DFT results

According to rev-vdW-DF2, SiHI2 adsorbed on Si-terminated NbSi2(10-12) precovered with 6.5 Br per nm² (1.53 nm² cell) (remark: the surface itself rearranges; the layer rearranges into a higher form than its reference, and a lower one may exist) has a shortest interfacial I–Nb bond, adsorbate I to surface Nb of 3.05 Å, a shortest Si(adsorbate)–Si(surface) bond length of 2.33 Å, a d_max(I-Si) within the adsorbate of 2.52 Å and a length of the Si–H bond in the adsorbed state of 1.49 Å.